First-principles data

RbHI2 [I4/mcm] by PBEsol+D3(BJ) => heat of formation -1.24 eV atom⁻¹
Sn2Pb3Se6 [C2] by WC => volume per atom 29.4 Å3/atom
K2SbO3F [I4mm] by HSE => volume per atom 15.1 Å3/atom
Sn2F3Br [Cmcm] by GGA-PBEsol => CBM effective mass 0.47 m0